We ran r2SCAN on r2SCAN+rVV10 geometries on HfS₂ (P-3m1) with V replacing 4.17% of the Hf atoms, i.e. 6.2×10²⁰ V atoms per cm³ (bulk layered material, ordered neutral dopants, lattice constants fixed at pristine r2SCAN+rVV10 values, SOC neglected) (remark: not checked against measurements) and found that its centre energy of the second-lowest minority-spin V d band in the conduction band relative to Ev is 2.83 eV, its bottom of the second-lowest minority-spin V d level in the conduction band above the valence band edge is 2.68 eV, its highest energy of the second-lowest minority-spin vanadium d level in the conduction band above the valence-band top is 3.06 eV, its filling fraction of the second-lowest V d level in the conduction band for the minority spin is 0.0 % and its vanadium fraction of the second-lowest minority-spin V d-derived level in the conduction band is 37 %.